Calculated properties

Task: estimate the r2SCAN meta-GGA result for Te substituting for Sb (site 3 of 4) in In6PAsSb4 (P1) (1 in 8).
Answer: lattice constant a 4.572 Å, lattice constant b 7.369 Å, lattice constant c 11.88 Å, mean distance from the doped site to its 4 nearest neighbours 2.963 Å and change in volume per atom 1.083 %